Calculated properties

Q: What does r2SCAN meta-GGA give for tetragonal AsRh₅Zr (space group P4/mmm, #123)?
A: The imaginary part of the dielectric constant due to interband transitions at 0.5 eV is 63, the imaginary part of the dielectric constant due to interband transitions at 0.75 eV is 45, the imaginary part of the dielectric constant due to interband transitions at 1 eV is 40, the imaginary part of the dielectric constant due to interband transitions at 1.25 eV is 30, the imaginary part of the dielectric constant due to interband transitions at 1.5 eV is 22 and the imaginary part of the dielectric constant due to interband transitions at 2 eV is 21.

Task: estimate the r2SCAN meta-GGA result for tetragonal Ag₂MgSc₃ (space group P4/mmm, #123).
Answer: imaginary part of the dielectric constant due to interband transitions at 3 eV 6.9 and imaginary part of the dielectric constant due to interband transitions at 5 eV 5.9

Q: What does r2SCAN meta-GGA give for tetragonal As₄MgPt₃Sr₂ (space group P4̄m2, #115)?
A: The imaginary part of the dielectric constant due to interband transitions at 0.5 eV is 50, the imaginary part of the dielectric constant due to interband transitions at 0.75 eV is 26, the imaginary part of the dielectric constant due to interband transitions at 1 eV is 31, the imaginary part of the dielectric constant due to interband transitions at 1.25 eV is 23, the imaginary part of the dielectric constant due to interband transitions at 1.5 eV is 16 and the imaginary part of the dielectric constant due to interband transitions at 2 eV is 6.8.

Task: estimate the r2SCAN meta-GGA result for orthorhombic CoSc₂Zr (space group Pnma, #62).
Answer: imaginary part of the dielectric constant due to interband transitions at 0.5 eV 54, imaginary part of the dielectric constant due to interband transitions at 0.75 eV 36, imaginary part of the dielectric constant due to interband transitions at 1 eV 33, imaginary part of the dielectric constant due to interband transitions at 1.25 eV 30, imaginary part of the dielectric constant due to interband transitions at 1.5 eV 27 and imaginary part of the dielectric constant due to interband transitions at 2 eV 23

Q: What does r²SCAN+rVV10 give for rhombohedral ordered La₂AsSe₀.₇₅S₀.₂₅ (space group R3̄m, #166)?
A: The imaginary part of the dielectric constant due to interband transitions at 3 eV is 5.1 and the imaginary part of the dielectric constant due to interband transitions at 5 eV is 7.6.

Q: What does r2SCAN meta-GGA give for monoclinic Ge₄Pd₂Y₃ (space group C2/m, #12)?
A: The imaginary part of the dielectric constant due to interband transitions at 0.5 eV is 42, the imaginary part of the dielectric constant due to interband transitions at 0.75 eV is 39, the imaginary part of the dielectric constant due to interband transitions at 1 eV is 27, the imaginary part of the dielectric constant due to interband transitions at 1.25 eV is 24, the imaginary part of the dielectric constant due to interband transitions at 1.5 eV is 21 and the imaginary part of the dielectric constant due to interband transitions at 2 eV is 15.

Q: What does r2SCAN meta-GGA give for rhombohedral As₄GeS₃Y₈ (space group R3̄m, #166)?
A: The imaginary part of the dielectric constant due to interband transitions at 3 eV is 8.1 and the imaginary part of the dielectric constant due to interband transitions at 5 eV is 8.2.

Task: estimate the r²SCAN+rVV10 result for tetragonal Br₄Ga₅La₁₀ (space group I4/mcm, #140).
Answer: imaginary part of the dielectric constant due to interband transitions at 3 eV 8.7 and imaginary part of the dielectric constant due to interband transitions at 5 eV 5.4

Task: estimate the r2SCAN meta-GGA result for monoclinic CGe₂La₂Ru₂ (space group C2/m, #12).
Answer: imaginary part of the dielectric constant due to interband transitions at 0.5 eV 43, imaginary part of the dielectric constant due to interband transitions at 0.75 eV 29, imaginary part of the dielectric constant due to interband transitions at 1 eV 20, imaginary part of the dielectric constant due to interband transitions at 1.25 eV 19, imaginary part of the dielectric constant due to interband transitions at 1.5 eV 19 and imaginary part of the dielectric constant due to interband transitions at 2 eV 15

Task: estimate the r2SCAN meta-GGA result for tetragonal AuHfPt (space group P4/nmm, #129).
Answer: imaginary part of the dielectric constant due to interband transitions at 0.5 eV 18, imaginary part of the dielectric constant due to interband transitions at 0.75 eV 6.0, imaginary part of the dielectric constant due to interband transitions at 1 eV 4.7, imaginary part of the dielectric constant due to interband transitions at 1.25 eV 5.9, imaginary part of the dielectric constant due to interband transitions at 1.5 eV 9.8 and imaginary part of the dielectric constant due to interband transitions at 2 eV 9.6

Q: What does r2SCAN meta-GGA give for tetragonal GaPRu₂ (space group P4/mmm, #123)?
A: The imaginary part of the dielectric constant due to interband transitions at 0.5 eV is 21, the imaginary part of the dielectric constant due to interband transitions at 0.75 eV is 9.2, the imaginary part of the dielectric constant due to interband transitions at 1 eV is 7.3, the imaginary part of the dielectric constant due to interband transitions at 1.25 eV is 8.5, the imaginary part of the dielectric constant due to interband transitions at 1.5 eV is 11 and the imaginary part of the dielectric constant due to interband transitions at 2 eV is 14.

Q: What does r²SCAN+rVV10 give for rhombohedral BrPb₂Sb (space group R3̄m, #166)?
A: The imaginary part of the dielectric constant due to interband transitions at 0.5 eV is 2.3, the imaginary part of the dielectric constant due to interband transitions at 0.75 eV is 4.5, the imaginary part of the dielectric constant due to interband transitions at 1 eV is 7.5, the imaginary part of the dielectric constant due to interband transitions at 1.25 eV is 8.1, the imaginary part of the dielectric constant due to interband transitions at 1.5 eV is 12 and the imaginary part of the dielectric constant due to interband transitions at 2 eV is 24.

Q: What does r2SCAN meta-GGA give for Ca3SnN (space group Pm-3m)?
A: The imaginary part of the dielectric constant due to interband transitions at 3 eV is 4.9 and the imaginary part of the dielectric constant due to interband transitions at 5 eV is 5.4.

Task: estimate the r2SCAN meta-GGA result for hexagonal Ba₂Ir₁₂Si₇ (space group P6̄, #174).
Answer: imaginary part of the dielectric constant due to interband transitions at 0.5 eV 64, imaginary part of the dielectric constant due to interband transitions at 0.75 eV 32, imaginary part of the dielectric constant due to interband transitions at 1 eV 28, imaginary part of the dielectric constant due to interband transitions at 1.25 eV 30, imaginary part of the dielectric constant due to interband transitions at 1.5 eV 33 and imaginary part of the dielectric constant due to interband transitions at 2 eV 23

Q: What does r2SCAN meta-GGA give for BaCu6As2 (space group P4/mmm)?
A: The imaginary part of the dielectric constant due to interband transitions at 0.5 eV is 10, the imaginary part of the dielectric constant due to interband transitions at 0.75 eV is 10, the imaginary part of the dielectric constant due to interband transitions at 1 eV is 21, the imaginary part of the dielectric constant due to interband transitions at 1.25 eV is 20, the imaginary part of the dielectric constant due to interband transitions at 1.5 eV is 16 and the imaginary part of the dielectric constant due to interband transitions at 2 eV is 13.

Task: estimate the r2SCAN meta-GGA result for monoclinic GaRhY₂ (space group P2₁/m, #11).
Answer: imaginary part of the dielectric constant due to interband transitions at 0.5 eV 63, imaginary part of the dielectric constant due to interband transitions at 0.75 eV 50, imaginary part of the dielectric constant due to interband transitions at 1 eV 39, imaginary part of the dielectric constant due to interband transitions at 1.25 eV 26, imaginary part of the dielectric constant due to interband transitions at 1.5 eV 17 and imaginary part of the dielectric constant due to interband transitions at 2 eV 15

Q: What does r2SCAN meta-GGA give for Zr8O2N3 (space group C2/m)?
A: The imaginary part of the dielectric constant due to interband transitions at 0.5 eV is 46, the imaginary part of the dielectric constant due to interband transitions at 0.75 eV is 36, the imaginary part of the dielectric constant due to interband transitions at 1 eV is 29, the imaginary part of the dielectric constant due to interband transitions at 1.25 eV is 19, the imaginary part of the dielectric constant due to interband transitions at 1.5 eV is 20 and the imaginary part of the dielectric constant due to interband transitions at 2 eV is 16.

Q: What does r2SCAN meta-GGA give for tetragonal MgPd₈ (space group I4/mmm, #139)?
A: The imaginary part of the dielectric constant due to interband transitions at 0.5 eV is 75, the imaginary part of the dielectric constant due to interband transitions at 0.75 eV is 53, the imaginary part of the dielectric constant due to interband transitions at 1 eV is 41, the imaginary part of the dielectric constant due to interband transitions at 1.25 eV is 33, the imaginary part of the dielectric constant due to interband transitions at 1.5 eV is 27 and the imaginary part of the dielectric constant due to interband transitions at 2 eV is 18.

Task: estimate the r2SCAN meta-GGA result for Sc3MgIr4 (space group R-3m).
Answer: imaginary part of the dielectric constant due to interband transitions at 3 eV 7.6 and imaginary part of the dielectric constant due to interband transitions at 5 eV 17

Q: What does r²SCAN+rVV10 give for monoclinic ordered Y₃PtTe₁.₅Se₀.₅ (space group C2/m, #12)?
A: The imaginary part of the dielectric constant due to interband transitions at 0.5 eV is 48, the imaginary part of the dielectric constant due to interband transitions at 0.75 eV is 29, the imaginary part of the dielectric constant due to interband transitions at 1 eV is 16, the imaginary part of the dielectric constant due to interband transitions at 1.25 eV is 8.1, the imaginary part of the dielectric constant due to interband transitions at 1.5 eV is 4.3 and the imaginary part of the dielectric constant due to interband transitions at 2 eV is 4.3.

Q: What does r2SCAN meta-GGA give for orthorhombic MgPdSc (space group Cmcm, #63)?
A: The imaginary part of the dielectric constant due to interband transitions at 3 eV is 8.0 and the imaginary part of the dielectric constant due to interband transitions at 5 eV is 6.8.

Q: What does r2SCAN meta-GGA give for tetragonal AuBa₂Rh₃Sn₄ (space group P4̄m2, #115)?
A: The imaginary part of the dielectric constant due to interband transitions at 3 eV is 6.4 and the imaginary part of the dielectric constant due to interband transitions at 5 eV is 6.3.

Task: estimate the r2SCAN meta-GGA result for tetragonal Ca₈Mg (space group I4/mmm, #139).
Answer: imaginary part of the dielectric constant due to interband transitions at 3 eV 1.7 and imaginary part of the dielectric constant due to interband transitions at 5 eV 3.1

Task: estimate the r2SCAN meta-GGA result for Y2Rh2Si3 (space group Cmcm).
Answer: imaginary part of the dielectric constant due to interband transitions at 0.5 eV 41, imaginary part of the dielectric constant due to interband transitions at 0.75 eV 33, imaginary part of the dielectric constant due to interband transitions at 1 eV 36, imaginary part of the dielectric constant due to interband transitions at 1.25 eV 28, imaginary part of the dielectric constant due to interband transitions at 1.5 eV 23 and imaginary part of the dielectric constant due to interband transitions at 2 eV 15